DFT results

CaHfSe3 (P-1) by GGA-PBEsol => bulk modulus 34 GPa